Simulation summary

Calculations on CsAu3S2 (space group No. 164) (gap: HSE06, wavelength: 1550, thickness: 500) with r²SCAN+rVV10 with independent particles and HSE06's gap, at 1550 nm yield a refractive index at 1550 nm (for photon energies below the direct gap) of 2.46 and a refractive-index anisotropy Δn at 1550 nm (when below the direct energy gap) of 0.237.